DFT results

HSE06 run on orthorhombic ordered Zr₀.₅Ti₀.₅C (Pmmn) (remark: without LO-TO splitting) finished: maximum zone-center phonon frequency (no LO-TO splitting) = 691 cm-1
PBEsol run on OsPdP (F-43m) (remark: without LO-TO splitting) finished: maximum zone-center phonon frequency (no LO-TO splitting) = 344 cm-1
PBEsol run on orthorhombic Li₃Sc₃Ag₃Al₂Ga (Imm2) (remark: without LO-TO splitting) finished: maximum zone-center phonon frequency (no LO-TO splitting) = 400 cm-1
PBEsol run on orthorhombic ordered Ti₀.₅Hf₀.₅Ga₀.₅Al₀.₅ (Pmmm) (remark: without LO-TO splitting) finished: maximum zone-center phonon frequency (no LO-TO splitting) = 312 cm-1